PBEsol run on La5Ag4Al (space group P4/mmm) finished: lowest optical phonon at the zone centre (negative if imaginary) = 32.50 cm⁻¹